{"formula": "Zn4AgBa5", "sg": "P4/mmm, no. 123", "case": "(1 1 0) face, 5.7 Å film", "xc": "r²SCAN", "electronic density of states near the Fermi level (within about 0.2 eV) [states/eV per atom]": 1.044}
{"formula": "chalcopyrite CuAlS2", "sg": "I-42d", "case": "Ge substituting for Cu, 1 in 10", "xc": "r²SCAN", "total magnetic moment per cell [Bohr magnetons]": 1, "highest spin moment of any atom [Bohr magnetons]": 0.276}
{"formula": "Zn2Pd5Si", "sg": "Pbam, no. 55", "xc": "GGA-PBEsol", "formation energy [eV per atom]": -0.62}
{"formula": "AuRh3La2", "sg": "R-3m, no. 166", "case": "Ag-on-Rh substitution, 1 in 12", "xc": "WC", "electronic density of states near the Fermi level (within about 0.4 eV) [states/eV per atom]": 0.674}
{"formula": "BiInMg2", "sg": "Pmmn, no. 59", "case": "(1 0 0) face, 10.6 Å film", "xc": "r²SCAN", "remark": "doubtful: the cells may differ in a second way, such as a distortion that only some of them made, so their differences needn't come from the stated change", "surface formation energy [J m⁻²]": 0.28}
{"formula": "Zr3Hf2N4", "sg": "P-3m1, no. 164", "case": "(10-10) face, 11.1 Å film", "xc": "GGA-PBEsol", "electronic density of states near the Fermi level (within about 0.2 eV) [states/eV per atom]": 0.574}
{"formula": "Al6Ni3CoW6", "sg": "P-6, no. 174", "xc": "SevenNet-0 (machine-learned potential)", "formation energy [eV per atom]": -0.11}
{"formula": "Cr2MnAg2S6", "sg": "C2/m, no. 12", "xc": "GGA-PBEsol", "formation energy [eV per atom]": -0.49}
{"formula": "SnGeTe2", "sg": "Cm, no. 8", "case": "In-on-Sn substitution (site 3 of 4), 1 in 12", "xc": "r²SCAN+rVV10+SOC", "remark": "doubtful: it includes the strain energy of another functional's geometry", "substitution energy E_sub [eV]": -0.06}
{"formula": "InSn3", "sg": "P-6m2", "case": "(11-20) surface, 9.9 Å film", "xc": "MS1", "E_vac − EF [eV]": 4.00}
{"formula": "Ti2La2O7", "sg": "C2/m, no. 12", "case": "neutral Ti-site vacancy, 33-atom cell", "measured": "undoped Ti2La2O7 (monoclinic perovskite, P21): band gap 3.8 eV", "xc": "HSE", "calculated maximum gap around the Fermi energy [eV]": 3.642, "calculated E_LUMO − E_HOMO [eV]": 3.642}
{"formula": "BiInTe2", "sg": "R3m, no. 160", "case": "(11-20) face, 13.1 Å film", "xc": "r²SCAN", "electron affinity [eV]": 3.84}
{"formula": "InPtZr", "sg": "F-43m, no. 216", "xc": "HSE", "remark": "doubtful: it includes the strain energy of another functional's geometry", "formation energy [eV per atom]": -0.86}
{"formula": "AlRh2Ta", "sg": "I4/mmm, no. 139", "case": "neutral Al-site vacancy, 32-atom cell, from the pure elements", "xc": "r²SCAN", "E_f [eV]": 2.26}
{"formula": "Co", "sg": "P6/mmm, no. 191", "case": "(11-20) face, 9.7 Å film", "xc": "r²SCAN", "electronic density of states near the Fermi level (within about 0.2 eV) [states/eV per atom]": 0.815, "spin polarisation near the Fermi level [%]": -68.81, "highest spin moment of any atom [Bohr magnetons]": 1.949}
{"formula": "Zr2Cu2GeSiSb2", "sg": "P-4m2", "case": "neutral Cu-on-Si antisite, 32-atom cell, from the pure elements", "xc": "GGA-PBEsol", "E_f [eV]": 0.87}
{"formula": "FeZr10Sb5", "sg": "C2, no. 5", "case": "Hf-on-Zr substitution (6-fold site), 1 in 20", "xc": "optPBE-vdW", "electronic density of states near the Fermi level (within about 0.4 eV) [states/eV per atom]": 0.852, "spin polarisation near the Fermi level [%]": 0.69, "total magnetic moment per cell [Bohr magnetons]": 2.704, "highest spin moment of any atom [Bohr magnetons]": 1.503}
{"formula": "Pd6NbSc", "sg": "P4/mmm, no. 123", "case": "Pt-on-Pd substitution (next to 4 Nb and 8 Pd), 1 in 24", "xc": "r²SCAN", "electronic density of states near the Fermi level (within about 0.4 eV) [states/eV per atom]": 0.393}
{"formula": "PdNb", "sg": "P4/mmm, no. 123", "case": "(1 1 0) face, 11.8 Å film", "xc": "BLYP", "remark": "doubtful: it includes the strain energy of another functional's geometry", "surface formation energy [J m⁻²]": 1.49}
{"formula": "Ir2HfSc", "case": "(100) thin film, about 9 Å thick ({110} on the underlying cubic axes), with Rh for the outermost Ir", "xc": "r²SCAN", "E_vac − EF [eV]": 4.16}
{"formula": "AlAu5", "sg": "P-62m, no. 189", "case": "(10-10) face, 4.3 Å film", "xc": "HSE12s", "calculated bandgap energy [eV]": 0.00}
{"formula": "HgCd2Mg2Te5", "sg": "Imm2, no. 44", "xc": "PET-MAD-S 1.6 (machine-learned potential)", "cell volume per atom [Å³/atom]": 34.6}
{"formula": "cotunnite HfO2", "case": "Re-on-Hf substitution, 1 in 8", "xc": "GGA-PBEsol", "total magnetic moment per cell [Bohr magnetons]": 3}
{"formula": "V5S8", "sg": "C2/m, no. 12", "case": "Zn-on-vanadium substitution (site 1 of 3), 1 in 10", "xc": "GGA-PBEsol", "substitution energy E_sub [eV]": 1.70}
{"formula": "InNi2Y", "sg": "P63/mmc, no. 194", "xc": "r²SCAN", "cell volume per atom [Å³/atom]": 17.6}
{"formula": "AlIn4P4Sb", "sg": "Cm, no. 8", "case": "neutral In-site vacancy (site 1 of 4), 30-atom cell", "xc": "DFT-LDA", "remark": "doubtful: the moment doesn't fit the electron count, so bands are partly filled on this k-mesh", "total magnetic moment per cell [Bohr magnetons]": 0.781, "highest spin moment of any atom [Bohr magnetons]": 0.229}
{"formula": "Pb3Zr5Se", "sg": "P63/mcm, no. 193", "case": "P-on-Se substitution, 1 in 4", "xc": "r²SCAN+SOC", "electronic density of states near the Fermi level (within about 0.4 eV) [states/eV per atom]": 0.474}
{"formula": "GaAgLa4", "sg": "P4/mcc, no. 124", "case": "Hf-on-La substitution, 1 in 16", "xc": "GGA-PBEsol", "electronic density of states near the Fermi level (within about 0.4 eV) [states/eV per atom]": 1.238}
{"formula": "Al6C3N2", "sg": "R-3m, no. 166", "case": "Ir-on-Al substitution (next to 1 N), 1 in 24", "xc": "HSE", "remark": "doubtful: it includes the strain energy of another functional's geometry", "substitution energy E_sub [eV]": 4.69}
{"formula": "GaZnNi", "sg": "Pmmm, no. 47", "case": "neutral Zn interstitial, 36-atom cell, from the pure elements", "xc": "r²SCAN", "E_f [eV]": 0.80}
{"formula": "Cu4NiIr", "sg": "P4/mmm, no. 123", "case": "(1 1 0) face, 9.2 Å film", "xc": "BEEF-vdW", "E_vac − EF [eV]": 5.15}
{"formula": "MoZnO4", "sg": "C2/c, no. 15", "case": "nanosheet, 2 layers", "xc": "r²SCAN+rVV10", "energy of cleavage [J m⁻²]": 0.44}